Simulation summary

We ran PBEsol on the A step (close-packed, with a square microfacet) on the (111) surface of CoSi2 (fluorite structure, unreconstructed, terrace ending in a whole Si-Co-Si layer, one layer high, from the vicinal (113) surface with terraces 5.4 Å wide, lowest-energy edge termination in PBEsol at midway chemical potentials, whose least coordinated atom is Si with 5 neighbours, with 1 more Si atom per period than the crystal and its terraces would have) (remark: such dipoles came out smaller than the few measured ones) and found that its step dipole per period along the edge (positive values lower the work function) is 0.252 D.
When a surface step running in the [011] direction on the (100) facet with aluminum termination of NiAl (#221) (unreconstructed, one layer high, from the vicinal (6 -1 1) surface with terraces 12.2 Å wide, third lowest-energy edge termination in PBEsol at midway chemical potentials, whose least coordinated atom is Al with 4 neighbours, with 1 more Al atom per period than the crystal and its terraces would have) is calculated with PBEsol (remark: rough, as it depends on the slab's thickness; such dipoles came out smaller than the few measured ones), the step dipole per period along the edge (positive values lower the work function) is -0.200 D.
When a surface step running in the [011] direction on the (100) facet with aluminum termination of RuAl (#221) (unreconstructed, one layer high, from the vicinal (3 -1 1) surface with terraces 6.3 Å wide, second lowest-energy edge termination in PBEsol at midway chemical potentials, whose least coordinated atom is Al with 4 neighbours, with 1 more Al atom per period than the crystal and its terraces would have) is calculated with LDA on rescaled PBEsol geometries (remark: such dipoles came out smaller than the few measured ones), the step dipole per period along the edge (positive values lower the work function) is -0.558 D.
When the [-12-10]-oriented step edge on the (10-10) face of Ru (#194) (single-height step modelled by the stepped (40-41) surface without reconstruction, terraces 16.9 Å across ending in two closely spaced planes, edge termination ranked second in stability by PBEsol, whose most undercoordinated atom is 6-coordinate Ru) is calculated with RPBE on rescaled PBEsol geometries (remark: such dipoles came out smaller than the few measured ones), the step dipole per period along the edge (positive values lower the work function) is 0.290 D.